1. tetragonal ordered In₀.₈Al₀.₂As (space group I4̄): r²SCAN (remark: without LO-TO splitting) highest zone-center phonon 334 cm⁻¹
2. orthorhombic Rb₂PdSe₂ (space group Immm): r²SCAN (remark: without LO-TO splitting) highest zone-center phonon 229 cm⁻¹
3. triclinic AlPS₂Se₂ (space group P1): PET-OMAD-S (machine-learned potential) (remark: without LO-TO splitting) highest zone-center phonon 515 cm⁻¹
4. tetragonal Sb₂Al₃P₅ (space group I4̄m2), 3 GPa: r²SCAN (remark: without LO-TO splitting) highest zone-center phonon 477 cm⁻¹
5. rhombohedral LuTiN₂ (space group R3̄m): HSE03 (remark: without LO-TO splitting) highest zone-center phonon 619 cm⁻¹
6. monoclinic hafnium molybdate (space group C2/c), -1% (001) biaxial strain: r²SCAN (remark: without LO-TO splitting) highest zone-center phonon 1026 cm⁻¹
7. hexagonal TiAu₅ (space group P6̄2m): HISS (remark: without LO-TO splitting) highest zone-center phonon 207 cm⁻¹
8. rhombohedral In₅N₃P₂ (space group R3m): r²SCAN (remark: without LO-TO splitting) highest zone-center phonon 547 cm⁻¹
9. Ni (space group Pm-3n): PBEsol (remark: without LO-TO splitting) highest zone-center phonon 408 cm⁻¹
10. orthorhombic Ti₂CuB₂ (space group Cmmm): PBEsol (remark: without LO-TO splitting) highest zone-center phonon 859 cm⁻¹
11. trigonal Ti₃HfAl₂C₂ (space group P3m1): r²SCAN (remark: without LO-TO splitting) highest zone-center phonon 638 cm⁻¹
12. orthorhombic Al₂InGaAsSb₃ (space group Amm2): LDA (remark: without LO-TO splitting) highest zone-center phonon 328 cm⁻¹
13. tetragonal Rh₂ZnIn (space group P4/mmm), -2% (110) biaxial strain: r²SCAN (remark: without LO-TO splitting) highest zone-center phonon 234 cm⁻¹
14. Si5C (space group P3m1), +0.8% biaxial strain in the (0001) plane: Tersoff (force field) (remark: without LO-TO splitting) highest zone-center phonon 833 cm⁻¹
15. Ca2AuN (space group R3m): PET-MAD-S 1.6 (machine-learned potential) (remark: without LO-TO splitting) highest zone-center phonon 397 cm⁻¹
16. tetragonal LiAgGa₂Te₄ (space group I4̄), uniaxial strain ε = +3.6% along [110]: PBEsol (remark: without LO-TO splitting) highest zone-center phonon 314 cm⁻¹
17. tetragonal TiCuAu (space group I4mm): MACE-MPA-0 (machine-learned potential) (remark: without LO-TO splitting) highest zone-center phonon 241 cm⁻¹
18. Cs2TeCl4I2 (space group I4/mmm), at 3 GPa: r²SCAN (remark: without LO-TO splitting) highest zone-center phonon 279 cm⁻¹
19. cubic copper(I) tetracyanoborate (CuBC₄N₄) (space group P4̄3m), uniaxial strain ε = -3% along [001]: MACE-MPA-0 (machine-learned potential) (remark: without LO-TO splitting) highest zone-center phonon 2290 cm⁻¹
20. tetragonal SrAuCuSi₂ (space group I4̄m2), uniaxial [001] strain of +1.6%, laterally clamped: r²SCAN (remark: without LO-TO splitting) highest zone-center phonon 337 cm⁻¹
21. orthorhombic InBPAs (space group Pmm2): r²SCAN (remark: without LO-TO splitting) highest zone-center phonon 614 cm⁻¹
22. cubic MgTiRhGa (space group F4̄3m): PBEsol (remark: without LO-TO splitting) highest zone-center phonon 341 cm⁻¹
23. rhombohedral La₂Rh (space group R3̄m): r²SCAN (remark: doubtful: it relaxed to a cell whose proportions differ from the given one's by over 8%; without LO-TO splitting) highest zone-center phonon 130 cm⁻¹
24. cubic Mg₃SnO (space group Pm3̄m): WC (remark: without LO-TO splitting) highest zone-center phonon 320 cm⁻¹
25. trigonal HfTi₂SiC₄ (space group P3m1), +0.8% (0001) biaxial strain: PBEsol (remark: without LO-TO splitting) highest zone-center phonon 799 cm⁻¹
26. ZrTi2NbGe2 (space group P4mm): PBEsol (remark: without LO-TO splitting) highest zone-center phonon 350 cm⁻¹
27. orthorhombic Al₄NAs₃ (space group Amm2), +2% (010) biaxial strain: r²SCAN (remark: without LO-TO splitting) highest zone-center phonon 555 cm⁻¹
28. Ag2SnTeO6 (space group R3): MACE-MPA-0 (machine-learned potential) (remark: without LO-TO splitting) highest zone-center phonon 591 cm⁻¹
29. 1T-silicon ditelluride, uniaxial strain ε = +1% along [112̄0]: optB88-vdW (remark: without LO-TO splitting) highest zone-center phonon 289 cm⁻¹
30. CaRuPb2O6 (space group R-3): HSE06 (remark: without LO-TO splitting) highest zone-center phonon 692 cm⁻¹
31. hexagonal Sc₆CuP₂ (space group P6̄2m): PET-OMat-S (machine-learned potential) (remark: without LO-TO splitting) highest zone-center phonon 285 cm⁻¹
32. cubic Mn₄Ni₄BiSb₃ (space group P4̄3m): PET-OMat-S (machine-learned potential) (remark: without LO-TO splitting) highest zone-center phonon 229 cm⁻¹